Calculated properties

Within DFT (r2SCAN), an O atom (bonded to 2 In and 1 Zn; 3.50 Å from the defect) at interstitial H (charge -1; as a hydroxyl; nearest metals In at 2.6 Å, Zn at 2.7 Å, In at 2.7 Å, Ga at 3.0 Å and Ga at 3.1 Å) in low-density a-InGaZnO4 (ρ = 4.75 g/cm³) (remark: such values missed their lab check; a learned potential made the glass; metals trap two of the electrons, and in HSE06 such forms are almost never as stable as charge +1) is found to have a quadrupole coupling C_Q of ¹⁷O of 4.67 MHz and a field-gradient asymmetry η of 0.67.